formula	space group	case	functional	remark	result
wurtzite zinc oxide	-	Ag–Sn defect pair (Ag_Zn–Sn_Zn), charge +2, spin 1/2, about C1 symmetry, nucleus: Zn with 4 O at 1.94 to 2.00 Å, 3.05 Å from the atom with the most spin	PBEsol on HSE06 geometries	-	net spin on the atom (in its Voronoi cell) 0.017 electrons
β-silicon nitride	-	C–Si defect pair (C_N–Si_N), charge -1, spin 1/2, on the N site with 3 Si at a mean 1.73 Å and the N site with 3 Si at a mean 1.73 Å, about C1 symmetry, nucleus: Si with 3 N at 1.74 to 1.79 Å and 1 C at 1.86 Å, 2.79 Å from the atom with the most spin	r²SCAN on HSE06 geometries	this charge is never the stable one	net spin on the atom (in its Voronoi cell) 0.072 electrons
rutile germanium dioxide	-	Sb–vacancy defect pair (Sb_Ge–V_Ge), charge -2, spin 1/2, about C1 symmetry, nucleus: O with 2 Ge at 1.91 Å, with the most spin	r²SCAN on HSE06 geometries	-	net spin on the atom (in its Voronoi cell) 0.801 electrons
zinc-blende gallium phosphide	F-43m	N–vacancy defect pair (N_P–V_Ga), charge -2, spin 1/2, about C1 symmetry, nucleus: P with 4 Ga at 2.36 to 2.38 Å, 3.94 Å from the atom with the most spin	PBEsol on HSE06 geometries	-	net spin on the atom (in its Voronoi cell) 0.028 electrons
monoclinic ZrO2	P21/c	Ti on Zr's site next to interstitial F, charge -2, spin 1/2, about C1 symmetry, nucleus: Ti with 7 O at 1.97 to 2.44 Å, part of the defect and with the most spin	PBEsol on HSE06 geometries	-	net spin on the atom (in its Voronoi cell) 0.784 electrons
m-hafnium oxide	-	Mg–W defect pair (Mg_Hf–W_Hf), charge -2, spin 1, about C1 symmetry, nucleus: W with 7 O at 1.96 to 2.22 Å, part of the defect and with the most spin	PBEsol on HSE06 geometries	-	net spin on the atom (in its Voronoi cell) 1.355 electrons
zinc-blende GaAs	F-43m	C on As's site next to Ga on As's site, charge 0, spin 1/2, about Cs symmetry, nucleus: As with 4 Ga at 2.45 to 2.47 Å, 4.02 Å from the atom with the most spin, mean of 2 alike	DD-PBE0 on HSE06 geometries	probably depends on the cell's size	net spin on the atom (in its Voronoi cell) 0.060 electrons
rutile tin dioxide	P42/mnm	In substituting for Sn, charge 0, spin 1/2, about Cs symmetry, nucleus: Sn with 6 O at 2.04 to 2.07 Å, 4.74 Å from the atom with the most spin	PBEsol on HSE06 geometries	-	net spin on the atom (in its Voronoi cell) -0.001 electrons
4H-silicon carbide	-	C–Cl defect pair (C_Si–Cl_C), 4H polytype, charge 0, spin 1/2, on the hexagonal site of C and the quasi-cubic site of Si, about Cs symmetry, nucleus: Si with 3 C at 1.83 Å, 1 Cl at 2.51 Å and 2 Si at 2.64 to 2.65 Å, with the most spin	DD-PBE0 on HSE06 geometries	-	net spin on the atom (in its Voronoi cell) 0.314 electrons
HfZrO4	Pc	F on O's site next to Ti on Hf's site, polar orthorhombic phase, Hf and Zr in alternate (001) planes, charge -1, spin 1, on the O site with 2 Hf and 1 Zr at a mean 2.11 Å, about C1 symmetry, nucleus: Hf with 7 O at 2.06 to 2.22 Å, 3.38 Å from the atom with the most spin	r²SCAN on HSE06 geometries	-	net spin on the atom (in its Voronoi cell) 0.012 electrons
rutile titanium dioxide	P42/mnm	Re substituting for Ti, charge 0, spin 3/2, about D2h symmetry, nucleus: Ti with 6 O at 1.92 to 2.00 Å, 2.99 Å from the atom with the most spin, mean of 2 alike	HSE06	-	net spin on the atom (in its Voronoi cell) 0.022 electrons; net s spin on the atom (in its PAW sphere) 0.002 electrons; net p spin on the atom (in its PAW sphere) 0.001 electrons; net d spin on the atom (in its PAW sphere) 0.020 electrons
HfSiO4	I41/amd	Al on Si's site next to N on O's site, charge +3, spin 1/2, about C1 symmetry, nucleus: Si with 4 O at 1.62 to 1.64 Å, 3.02 Å from the atom with the most spin	PBEsol on HSE06 geometries	-	net spin on the atom (in its Voronoi cell) 0.001 electrons
diamond cubic silicon	Fd-3m	Au–Ge defect pair (Au_Si–Ge_Si), charge +1, spin 1, about Cs symmetry, nucleus: Si with 3 Si at 2.34 to 2.36 Å and 1 Au at 2.43 Å, 2.43 Å from the atom with the most spin	r²SCAN on HSE06 geometries	the ground state is unsure	net spin on the atom (in its Voronoi cell) 0.257 electrons
diamond-cubic germanium	-	Bi–C defect pair (Bi_Ge–C_Ge), at the measured lattice, charge 0, spin 1/2, about C3v symmetry, nucleus: Ge with 4 Ge at 2.45 Å, 8.37 Å from the atom with the most spin, mean of 3 alike	PBEsol on HSE06 geometries	-	net spin on the atom (in its Voronoi cell) 0.014 electrons
zinc-blende GeSi	-	Hg substituting for Si, an ordered alloy, charge +1, spin 3/2, about Td symmetry, nucleus: Si with 4 Ge at 2.38 to 2.40 Å, 3.96 Å from the atom with the most spin, mean of 12 alike	r²SCAN on HSE06 geometries	the ground state is unsure; probably depends on the cell's size; sensitive to the k-mesh	net spin on the atom (in its Voronoi cell) 0.033 electrons
A-type lanthanum oxide	-	F–Zr defect pair (F_O–Zr_La), charge -1, spin 1/2, on the O site with 6 La at a mean 2.73 Å, about C1 symmetry, nucleus: La with 7 O at 2.31 to 2.74 Å, 3.85 Å from the atom with the most spin	DD-PBE0 on HSE06 geometries	the cell is far too small for this state	net spin on the atom (in its Voronoi cell) 0.004 electrons